Computed values

With r2SCAN+rVV10, we obtain for Cs2BeHfS4 (Fddd) an electron density-of-states effective mass of 1.4 mₑ, a CB effective density of states at 300 K of 4.3e+19 cm^-3, an E_CB2 − E_CB1 of 0.00 eV, a hole eff. mass of 1.5 mₑ, a hole density-of-states effective mass of 2.4 mₑ and a VB effective density of states at 300 K of 9.1e+19 cm^-3.

With r2SCAN+rVV10, we obtain for Rb₂OsBr₂Cl₄ (Fmmm, #69) an electron density-of-states effective mass of 8.4 mₑ, a CB effective density of states at 300 K of 6.1e+20 cm^-3, a CB1–CB2 separation within the CBM spin channel of 0.01 eV, a hole eff. mass of 2.2 mₑ, a hole density-of-states effective mass of 3.3 mₑ and a VB effective density of states at 300 K of 1.5e+20 cm^-3.

Calculations on Ag₂Ga₂Te₃Se (C2, #5) with r2SCAN+rVV10 yield an electron density-of-states effective mass of 0.090 mₑ, a CB effective density of states at 300 K of 6.7e+17 cm^-3, an E_CB2 − E_CB1 of 1.41 eV, a hole eff. mass of 0.39 mₑ, a hole density-of-states effective mass of 0.46 mₑ and a VB effective density of states at 300 K of 7.8e+18 cm^-3.

Calculations on Ba2BiFeSe5 (Pnma) with r2SCAN+rVV10 yield an electron density-of-states effective mass of 3.2 mₑ, a CB effective density of states at 300 K of 1.4e+20 cm^-3, a CB1–CB2 separation within the CBM spin channel of 0.00 eV, a hole eff. mass of 10 mₑ, a hole density-of-states effective mass of 8.3 mₑ and a VB effective density of states at 300 K of 6e+20 cm^-3.

Calculations on C₂₀H₁₈CoN₆O₁₀ (P-1, #2) with r2SCAN+rVV10 yield an electron density-of-states effective mass of 7.2 mₑ, a CB effective density of states at 300 K of 4.8e+20 cm^-3, a CB1–CB2 separation within the CBM spin channel of 0.00 eV, an energy separation to the opposite-spin conduction band minimum of 0.00 eV, a hole eff. mass of 36 mₑ and a hole density-of-states effective mass of 8.8 mₑ.

With DFT-r2SCAN, we obtain for K₃ScNb₂O₈ (P-3m1, #164) an electron density-of-states effective mass of 2.0 mₑ, a CB effective density of states at 300 K of 6.9e+19 cm^-3, an E_CB2 − E_CB1 of 0.00 eV, a hole eff. mass of 3.3 mₑ, a hole density-of-states effective mass of 8.0 mₑ and a VB effective density of states at 300 K of 5.6e+20 cm^-3.

With r2SCAN+rVV10, we obtain for BaB2Se4 (Cccm) an electron density-of-states effective mass of 0.54 mₑ, a CB effective density of states at 300 K of 9.9e+18 cm^-3, an E_CB2 − E_CB1 of 1.08 eV, a hole eff. mass of 0.72 mₑ, a hole density-of-states effective mass of 1.6 mₑ and a VB effective density of states at 300 K of 5.2e+19 cm^-3.

Calculations on Ba5Mo2N7 (P-1) with DFT-r2SCAN yield an electron density-of-states effective mass of 1.9 mₑ, a CB effective density of states at 300 K of 6.6e+19 cm^-3, an E_CB2 − E_CB1 of 0.10 eV, a hole eff. mass of 13 mₑ, a hole density-of-states effective mass of 9.8 mₑ and a VB effective density of states at 300 K of 7.7e+20 cm^-3.